| Compound | Method | Hirshfeld atomic charge of the silicon at the reaction centre in the product [e] |
|---|---|---|
| insertion reaction SiHCl3 + SiHCl → SiHCl2SiHCl2 in the gas phase | ωB97X-D3(BJ) | 0.26 |